DFT results

Rb₂KMnF₆ (space group No. 87) by HISS => calculated energy separation between the highest filled and lowest empty states 5.003 eV, largest on-site spin moment 3.488 μB
ferroelectric LiNbO₃, chromium dopant on a niobium site, 1 in 8 by HSE => calculated energy separation between the highest filled and lowest empty states 2.226 eV, total magnetic moment per cell 1 μB, largest on-site spin moment 1.047 μB